Task: estimate the DFT-r2SCAN result for tetragonal Fe5Co4Al [P4/nmm].
Answer: lattice mismatch strain with GaAs(001) for the best simple match that retains symmetry 0.0 %